First-principles data

Task: estimate the GGA-PBEsol result for the Σ19 [-111](532) symmetric tilt boundary in face-centred cubic Cu (remark: not checked against measurements).
Answer: work of separation 2.90 J/m²